First-principles data

Task: estimate the r2SCAN result for Ca3W on a-Al2O3 (remark: a learned potential made the glass).
Answer: work function of the parted electrode 2.749 eV

Task: estimate the r2SCAN result for Nb3Ni on a-HfSiO4 (remark: a learned potential made the glass).
Answer: work function of the parted electrode 3.812 eV and unrelaxed work of separation 1.914 J/m²

Task: estimate the r2SCAN result for InNi on a-ZrO2 (remark: a learned potential made the glass).
Answer: work function of the parted electrode 4.099 eV and unrelaxed work of separation 0.474 J/m²

Task: estimate the r2SCAN result for crystalline MoTaN2 on a-ZrO2 (remark: a learned potential made the glass).
Answer: work function of the parted electrode 3.533 eV and unrelaxed work of separation 2.492 J/m²

Q: What does r2SCAN give for Zr3Co on a-ZrO2 (remark: a learned potential made the glass)?
A: The work function of the parted electrode is 3.464 eV and the unrelaxed work of separation is 3.902 J/m².

Q: What does r2SCAN give for crystalline PtTa on a-HfSiO4, with 4.5 O/nm² at the interface (remark: a learned potential made the glass)?
A: The work function of the parted electrode is 5.498 eV and the unrelaxed work of separation is 1.585 J/m².

Q: What does r2SCAN give for crystalline Cd3Pd on a-HfO2 (remark: a learned potential made the glass)?
A: The work function of the parted electrode is 4.051 eV and the unrelaxed work of separation is 0.768 J/m².

Q: What does r2SCAN give for Ta3W on a-HfO2 (remark: a learned potential made the glass)?
A: The work function of the parted electrode is 3.981 eV and the unrelaxed work of separation is 3.354 J/m².

Task: estimate the r2SCAN result for crystalline Pt3Ta on a-ZrO2, with 2 O/nm² at the interface (remark: a learned potential made the glass).
Answer: work function of the parted electrode 5.654 eV and unrelaxed work of separation 3.390 J/m²

Task: estimate the r2SCAN result for crystalline Rh3Ti on a-ZrO2, with 4.5 O/nm² at the interface (remark: a learned potential made the glass).
Answer: work function of the parted electrode 5.010 eV and unrelaxed work of separation 3.133 J/m²

Task: estimate the r2SCAN result for Y3Cd on amorphous Al2O3 (remark: a learned potential made the glass).
Answer: work function of the parted electrode 3.015 eV

Q: What does r2SCAN give for crystalline HfTaN2 on amorphous Al2O3 with 4.5 O/nm² between them (remark: a learned potential made the glass)?
A: The work function of the parted electrode is 5.564 eV.